Within r2SCAN+rVV10 with HSE06 band edges, Sn on S's site in stibnite Sb2S3 (Pnma) (on the 4c site with 3 Sb neighbours at a mean 2.75 Å) is found to have a ZPL for capture of a valence-band hole (initial charge state +1) of 0.92 eV, a reorganization energy for hole capture by the q = +1 defect of 0.50 eV, a mean phonon energy Eph for capture of a hole by the +1 charge state of 14 meV, a Huang–Rhys factor (lower bound) for hole capture in the +1 charge state of 36.7, a classical NMP hole-capture barrier (initial charge state +1) of 0.09 eV and a luminescence band width at 300 K for capture of a hole by the defect with charge +1 of 0.38 eV. Ru on Ba's site in rhombohedral BaTiO3 (R3m) was studied in hybrid DFT (HSE06), where its shortest Ru–O separation, defect charge +4 equals 1.59 Å, its ruthenium displacement from the lattice site in the +4 charge state equals 1.09 Å, its shortest Ru–O separation, defect charge +2 equals 1.88 Å, its ruthenium displacement from the lattice site in the +2 charge state equals 1.01 Å, its shortest Ru–O separation, defect charge +1 equals 1.88 Å and its ruthenium displacement from the lattice site in the +1 charge state equals 1.00 Å. Within RPBE//rev-vdW-DF2, fluorine loss from adsorbed SiF2N(CH3)2 (SiF2N(CH3)2* → SiFN(CH3)2* + F*) on the Si/Ti-terminated C54-TiSi2(131) slab with bulk axes a < b < c (remark: not checked against measurements) is found to have a reaction energy with each species adsorbed separately of -0.53 eV. Within r2SCAN+rVV10 + transition-state theory with a kT/h prefactor, an interfacial Ge dangling bond (Si₂Ge back-bonds) at SiO2 on unstrained Si0.75Ge0.25(001) (1.4 Å into the Si0.75Ge0.25 from interface 1, total charge 0, reaction: Ge• + HF → Ge-F + H) (remark: one path at one site in one model; the released atom ends up bonded, not free; not checked against measurements) is found to have a log10 of the ZPE-corrected forward rate constant in s⁻¹ at 125 °C of -5.6, a log10 of the ZPE-corrected forward rate constant in s⁻¹ at 400 °C of 2.2, a zero-point-corrected log10 of the reverse reaction rate in s⁻¹ at 125 °C of 0.2 and a zero-point-corrected log10 of the reverse reaction rate in s⁻¹ at 400 °C of 5.6. Within DFT (r2SCAN), an O atom (bonded to 1 In and 3 Zn; 3.56 Å from the defect) at interstitial H (charge -1; as a hydroxyl; nearest metals Ga at 2.4 Å, In at 2.6 Å, In at 2.7 Å, In at 2.7 Å and In at 3.2 Å) in amorphous In-Ga-Zn oxide (In:Ga:Zn = 10:1:1) (remark: not checked against measurements; a learned potential made the glass; metals trap two of the electrons, and in HSE06 such forms are almost never as stable as charge +1; includes a lasting rearrangement of the glass; without the cell's charged background, about 0.2 eV higher per unit of positive charge; with the core hole its sign may differ) is found to have an initial-state O 1s core-level binding energy shift relative to the O average in the defect-free film of 0.28 eV and an initial-state O 1s core-level binding energy shift relative to the same atom in the defect-free structure of 0.39 eV. Within DFT (r2SCAN), vacancy-mediated migration of lanthanum in Ti3SiC2 (#194) (on Si's site, paired with a vacancy of Si) (remark: not checked against measurements; activation energies built on it missed their lab check) is found to have a migration barrier within the (001) plane of 0.55 eV and an energy of the highest solute–vacancy exchange transition state above the lowest-energy solute–vacancy pair of 0.33 eV. V_Al near the Al0.25Ga0.75N/GaN(0001) interface, with the Al0.25Ga0.75N pseudomorphic (3.5 Å into the Al0.25Ga0.75N from interface 2, the N face, (000-1), of GaN against Al0.25Ga0.75N, at a site bonded to 4 N, Fermi level at the VBM of GaN, against fcc Al) was studied in hybrid DFT (HSE06) (remark: one site in one model; a hybrid's energy for a metal is a doubtful reference; not checked against measurements), where its E^f (q = 0) equals 9.72 eV, its E^f (q = -1) equals 11.09 eV, its E^f (q = -2) equals 12.85 eV and its E^f (q = -3) equals 15.01 eV. The band of the bend of OH bonded to Si (mixed with the Si-O stretch of OH bonded to Si; the lower in wavenumber of 2 such; one mode per cell) at the reacting site after the step O-H* + HfCl4 → O-HfCl3* + HCl on β-Si3N4(0001) with 6.0 OH and 6.0 NH per nm² (1.5 nm² cell) was studied in HSE06-D3(BJ) (remark: not checked against measurements; the product may have lower forms), where its IR band intensity per simulation cell (electric field along the surface normal) equals 27 km/mol. Within r2SCAN-D4//ωB97X-D3(BJ), the gas-phase abstraction WH2Cp2 + F → WHCp2 + HF (remark: the same calculation in ωB97M-V missed its lab check on activation energies; strong spin-orbit coupling is left out) is found to have a 298 K activation enthalpy for the doublet channel measured from the separated-reactant asymptote of -209.3 kJ mol⁻¹. Within optB88-vdW, SnS2 (P-3m1) (1T polytype, in tension along [0001], other stresses relaxed) (remark: the same calculation in r2SCAN+rVV10 missed its lab check) is found to have a theoretical tensile strength, taken at the first true-stress peak of 1.46 GPa. The reaction O-VCl3* + NH3 → O-VCl2(NH2)* + HCl (co-reactant's ligand exchange; following O-H* + VCl4 → O-VCl3* + HCl; the grafted V is bonded to one O and one OH of the surface) on OH-terminated α-cristobalite SiO2(101), 4.9 single SiOH/nm² (1.63 nm² cell) was studied in HSE06-D3(BJ)//r2SCAN+rVV10 with a CCSD(T) cluster correction (remark: not checked against measurements), where its pre-reaction adsorption energy, negative when bound equals -1.32 eV, its energy change on going from the separated reactants to the separated products equals 0.45 eV, its reaction energy to the adsorbed product state, referenced to the separated reactants, before desorption equals 0.27 eV and its E_des of the gaseous product equals 0.18 eV. loss of the cyclo-C(CH2)CHCHCHCH ligand from Pt(cyclo-C(CH2)CHCHCHCH)(CH3)3* to the Pt(111) surface, leaving Pt(CH3)3* was studied in harmonic transition-state theory on RPBE//rev-vdW-DF2 (remark: an adsorbate's ring lies on the surface, and has nearly left its metal), where its log10 k_fwd (s⁻¹) at 200 °C equals 12.9, its log10 k_fwd (s⁻¹) at 300 °C equals 12.8 and its log10 k_fwd (s⁻¹) at 400 °C equals 12.8. Si(B)-H(i) in cubic BAs (#216) (charge 0, C3v symmetry, local vibrational mode: the 2nd highest of 4, a bend or wag of H across its bond to Si, 2-fold degenerate) was studied in DFT (r2SCAN), where its mode kinetic energy fraction on the defect H equals 0.99. Within r2SCAN+rVV10//rev-vdW-DF2, the reaction CH3OH* → CH2OH* + H* on Mo(110) precovered with 2.3 (EtCp) per nm² (1.75 nm² cell) (remark: not checked against measurements) is found to have a reaction energy with each species adsorbed separately of -0.86 eV. Ru(i) in wurtzite AlN (#186) (charge +2) was studied in r2SCAN + T-matrix (remark: not checked against measurements; the defect's scattering is probably a little low; a charged defect's resonance can depend on the cell's size), where its lowest phonon scattering resonance frequency (sharp or broad) from phase-shift analysis equals 6.1 THz. Within TASK on r2SCAN geometries, GaAlAs2 (P-4m2) with Si on 12.5% of the Al sites (1.4×10²¹ cm⁻³) (ordered alloy, periodic array of neutral dopants, at the undoped r2SCAN lattice, no spin-orbit coupling) (remark: the same calculation in HSE06 missed its lab check; the sampled k-points may miss some valleys) is found to have a Fermi energy measured from the top of the valence band of 2.492 eV, an electron optical effective mass of 0.387 m_e and an intraband plasma frequency of 2.21 eV. Within LAK on r2SCAN geometries, an O atom (bonded to 1 In, 1 Ga and 1 Zn; 2.72 Å from the defect) at interstitial H (charge -1; as H on metal; nearest metals Zn at 1.7 Å, Zn at 1.8 Å, Zn at 1.9 Å, Ga at 3.5 Å and In at 3.5 Å) in amorphous In-Ga-Zn oxide (In:Ga:Zn = 2:1:3) (remark: such values missed their lab check; a learned potential made the glass; usually not the lowest form at this charge; includes a lasting rearrangement of the glass) is found to have a C_Q(¹⁷O) of 5.37 MHz. the gas-phase protolysis Cu(hfac)(vtms) + H2O2 → Cu(vtms)(OOH) + Hhfac (Hhfac: hexafluoroacetylacetone (enol), hfac: hexafluoroacetylacetonate, vtms: vinyltrimethylsilane, SiC5H12) was studied in collision-limit rate theory on PW6B95-D3(BJ)//ωB97X-D3(BJ) (remark: the same calculation in ωB97M-V missed its lab check on rates; no saddle was found, and the real rate may be far lower), where its common logarithm of an upper bound on the second-order rate coefficient in cm³ molecule⁻¹ s⁻¹ at 100 °C in the infinite-pressure limit equals -24.8, its common logarithm of an upper bound on the second-order rate coefficient in cm³ molecule⁻¹ s⁻¹ at 200 °C in the infinite-pressure limit equals -21.1, its common logarithm of an upper bound on the second-order rate coefficient in cm³ molecule⁻¹ s⁻¹ at 300 °C in the infinite-pressure limit equals -18.7 and its common logarithm of an upper bound on the second-order rate coefficient in cm³ molecule⁻¹ s⁻¹ at 400 °C in the infinite-pressure limit equals -17.0. Within r2SCAN+rVV10, the reaction B-N + H2S → B-SH + H-N of one molecule with one B-N bond in sp²-bonded amorphous BN (at one 1.42 Å bond picked as typical, with the attacked B bonded to 3 N, and the leaving N to 3 B at angles of 102° and 115° to the bond, before the molecule comes) (remark: the glass is a bond-switching model) is found to have a Bader atomic charge Q of the attacked boron centre of 2.28 e and an atoms-in-molecules (AIM) net charge of the leaving nitrogen of -2.28 e. An O atom (bonded to 4 In; 2.77 Å from the defect) at an O vacancy holding one H (charge +1; as H on metal; the missing O was bonded to 3 In and 1 Zn; nearest metals In at 2.1 Å, In at 2.2 Å, In at 2.5 Å, Zn at 2.7 Å and In at 3.6 Å) in In-Zn-O in the amorphous phase (In:Zn at. ratio 2:1) was studied in HSE06 on r2SCAN geometries (remark: such values missed their lab check; a learned potential made the glass; includes a lasting rearrangement of the glass), where its C_Q(¹⁷O) equals 2.39 MHz. N(P)-V(Ga) in zinc blende GaP (charge -2, spin 1/2, about C1 symmetry) was studied in hybrid DFT (HSE06), where its summed spin population Σρ(Ga) equals 0.10 electrons, its summed spin population Σρ(N) equals 0.00 electrons and its summed spin population Σρ(P) equals 0.89 electrons. anatase TiO2 (101) (bulk I41/amd, free-standing slab, 4 cation layers) (2×1 cell, with 1 × (O replaced by 2 Cl) on each face per 39 Å² cell) was studied in r2SCAN+rVV10 (remark: not checked against measurements), where its ⟨M–O⟩ bond length of 3-coordinated surface O atoms equals 1.96 Å and its Bader partial charge averaged over surface oxygen atoms bridging 3 cations equals -1.18 e. Cleavage fracture on a (111) plane decorated with W_Co substitutional defects in CoSi2 (#225) (fluorite-type structure, 2.05 W per nm² or 1 per 4 primitive cells of the plane, neutral cell, cut between atomic planes 1.53 Å apart, with Si outermost on both sides) was studied in DFT (r2SCAN) (remark: not checked against measurements), where its W_sep(with W) − W_sep(pure) per W atom for rigid cleavage equals -0.35 eV, its critical cleavage stress σc for rigid separation equals 29.4 GPa and its relative change in cohesive strength (peak traction) vs. the pure crystal equals -4.5 %. Within PBEsol on HSE06 geometries, Ta(Hf)-H(i) in monoclinic HfO2 (#14) (charge -1, spin 1/2, about C1 symmetry, nucleus: Ta with 1 H at 1.79 Å and 7 O at 2.07 to 2.31 Å, part of the defect and with the most spin) (remark: transition-metal guests' couplings missed their lab check; the orbital term is left out, and may be large; the isotropic part lacks core polarization) is found to have an A_dip(¹⁸¹Ta) (A∥ = A_iso + 2A_dip) of -60.4 MHz. lone Ta adatom on a suspended 1H-MoS2 sheet, one layer thick, strained 4% in biaxial tension, with two nearest S vacancies on opposite surfaces was studied in HSE06+rVV10 on r2SCAN+rVV10 geometries (remark: not checked against measurements; leaving the opening costs more), where its through-sheet diffusion barrier from where the atom lands equals 1.57 eV. Na solute in MoC (#187) (rich limits set by the pure elements or spontaneous vacancies, ignoring other compounds) was studied in PBEsol on r2SCAN geometries (remark: not checked against measurements), where its equilibrium Ea for interstitial diffusion from the ground-state site, Mo-rich equals 5.25 eV and its equilibrium Ea for interstitial diffusion from the ground-state site, C-rich equals 5.70 eV. Within DFT-PBEsol, the band of the bend of OH bonded to two Al (one mode per cell) at the reacting site after the step O-MoCl4* + H2O → O-MoCl3(OH)* + HCl (earlier: MoCl5 binds at O-H and loses Cl as HCl) on hydroxylated α-Al2O3(0001), with 15.3 bridging OH per nm² (1.4 nm² cell) (remark: not checked against measurements; the product may have lower forms) is found to have an IR band intensity per simulation cell (electric field along the surface normal) of 5.6 km/mol. The reaction AlMe2(OiPr) → AlMe(OiPr)* + Me* (dissociative adsorption) on bare (-111) surface of monoclinic ZrO2 (1.33 nm² cell) was studied in r2SCAN+rVV10, where its highest occupied level of the slab relative to the vacuum level before the reaction equals -6.88 eV, its pre-reaction slab LUMO (vs. vacuum) equals -2.72 eV and its Δμ⊥ per cell (TS minus unreacted surface, positive toward vacuum) equals 0.07 e Å. Within PBEsol on HSE06 geometries, As(Si)-Mg(Si) in 4H-SiC (#186) (4H polytype, charge +1, spin 1, on the hexagonal site of Si and the quasi-cubic site of Si, about Cs symmetry, nucleus: Mg with 4 C at 2.07 to 2.13 Å, part of the defect, 2.13 Å from the atom with the most spin) (remark: the isotropic part lacks core polarization) is found to have an isotropic hyperfine constant a(²⁵Mg) of 2.38 MHz and an axial component b of the ²⁵Mg hyperfine tensor (A∥ = A_iso + 2b) of 1.30 MHz. Within r2SCAN+rVV10, a shorted capacitor of polar (Pca21) Hf0.5Zr0.5O2 (001) on Ti-ended TiN(111) and under Pd(111) (8 cation planes thick, ordered alloy, rock-salt TiN and fcc Pd strained to fit the film, abrupt single-domain model, polarization counted from cubic fluorite, polarized toward the top interface) (remark: not checked against measurements) is found to have an average out-of-plane polar displacement of cations relative to anions in the bulk of 0.29 Å. Within r2SCAN+rVV10, polar orthorhombic (Pca21) HfO2 with Be on 3.12% of the cation sites and compensating vacancies on 1.56% of the O sites ((111) film at -2% biaxial strain, one quasi-random Hf31BeO63 cell) is found to have an effective CN of Be of 3.0, a mean bond distance of Be to its bonded neighbours of 1.565 Å, an effective CN of Hf of 6.7, a mean bond distance of Hf to its bonded neighbours of 2.112 Å, an effective CN of O of 3.3 and a mean bond distance of O to its bonded neighbours of 2.087 Å. An ordered monolayer of the amine C8H19N (R-NH2 → RNH2*, R = octyl) on bare Ti(0001) substrate (3.85 molecules per nm², 2 per cell) was studied in r2SCAN+rVV10 on rev-vdW-DF2 geometries (remark: not checked against measurements; r2SCAN+rVV10's magnetism here may be an artefact; without spin, though the layer may be magnetic), where its grafting energy per molecule from the vapour onto the ungrafted surface (favourable when negative) equals -1.88 eV.